First-principles data

Formula & Space group & Case & Method & Remark & Result \\
\hline
Li2ScTiRh4 & R-3m & - & PET-OMat-S (machine-learned potential) & - & V/N 14.2 A^3/atom \\
In & I41/amd & - & GGA-PBE & - & N(E) within ~0.2 eV of E$_F$ 0.568 states/eV per atom; avg. Fermi velocity v$_F$ 12.42 10⁵ m/s \\
IrNiSi & Amm2 & - & DFT-LDA & - & N(E) within ~0.2 eV of E$_F$ 0.699 states/eV per atom \\
MoGeSi & I4mm, no. 107 & +1.5% biaxial strain in the (001) plane & GGA-PBEsol & - & E$_{strained}$ − E$_{unstrained}$ 8.362 meV/atom; mean in-plane normal stress in the tension-positive convention 6.317 GPa \\
HfV$_3$O$_8$ & C222, no. 21 & - & PET-OMat-S (machine-learned potential) & without LO-TO splitting & highest Γ-point phonon frequency 767 cm^-1 \\
SrSnTi$_2$O$_6$ & P4/mmm, no. 123 & - & SevenNet-0 (machine-learned potential) & - & V/N 12.3 A^3/atom \\
Cs$_3$PtO$_2$ & P4$_2$/mnm, no. 136 & - & MACE-MPA-0 (machine-learned potential) & - & C44 3.39 GPa \\
Mo$_3$SnS$_8$ & Imm2, no. 44 & - & r2SCAN+D3(BJ)-ATM & - & E$_f$ -0.71 eV atom⁻¹ \\
Mg$_2$SSe & P4/mmm, no. 123 & -0.75% uniaxial strain along [110] & MACE-MPA-0 (machine-learned potential) & without LO-TO splitting & highest Γ-point phonon frequency 252 cm^-1 \\
MnNbBr$_6$ & P-31m, no. 162 & - & GGA-PBE & - & highest spin magnetic moment among all atomic sites 4.503 μB \\
In$_2$S$_2$Te & I4/mmm, no. 139 & - & PBE+D3 & - & N(E) within ~0.2 eV of E$_F$ 0.771 states/eV per atom \\
Mg2AuGe & F-43m & - & GGA-PBE & - & V/N 19.2 A^3/atom \\